Calculated properties

We ran PBEsol + Boltzmann transport on Ag5Ba (P6/mmm) (remark: the same calculation in r2SCAN missed its lab check) and found that its a-axis phonon-limited resistivity at 295 K is 37.0 μΩ cm, its ρph along the c axis at 295 K is 12.2 μΩ cm and its phonon-limited electrical resistivity at 295 K, averaged over directions is 22.1 μΩ cm.

When the aqueous cleavage of the Si-O bond of Si(OH)3-OAl(OH)3⁻ (a cluster model of a silicate of Al) by HF with H3O⁺ (3 further explicit waters, etchant at 1 mol/L, its parts already together, associative path) is calculated with PBE0-D3(BJ)/SMD//B3LYP-D4 (remark: this method missed its lab check; includes the metal's uptake of water; the metal may hold too few waters; forms with a further bridge, which can be much lower, were left out), the ΔG(separated reactants → adduct Int4) at 25 °C is -15.8 kJ/mol, the ΔG(TS5, Si-O breaking) at 25 °C relative to separated reactants is -9.6 kJ/mol and the Gibbs free energy change from the separated reactants to the product complex at 25 °C is -35.0 kJ/mol.

When the reaction MoCl5 → MoCl4* + Cl* at a full inhibitor layer of butylphosphonic acid (bound by BuPO3H2 + OH* → PC4H10O3* + H2O; 5.4 per nm²) on a-Al2O3 with a surface OH coverage of 7.2 per nm² (lateral cell area 1.11 nm², under 10 Pa of gas) is calculated with transition-state theory on optB88-vdW//r2SCAN+rVV10 (remark: not checked against measurements; from a constrained structure, not a true saddle; one patch of a glass that a learned potential made; the final products' energy is unknown; the reference layer relaxed to a lower form; the slab has a lower form; with estimated vibrations), the log10 of the net turnover frequency in s⁻¹ at 250 °C, neglecting competing reactions is -92.2, the log10 of the net turnover frequency in s⁻¹ at 400 °C, neglecting competing reactions is -72.2 and the log10 of the net turnover frequency in s⁻¹ at 550 °C, neglecting competing reactions is -59.4.

When the transfer of CH3NC(CH2)NCH3 from adsorbed Co(CH3NC(CH2)NCH3) onto the Si-terminated CoSi2(111) surface leaving Co as an adatom is calculated with RPBE//rev-vdW-DF2 (remark: this method puts whole depositions too far uphill), the reaction energy for separately adsorbed reactants and products is -0.40 eV.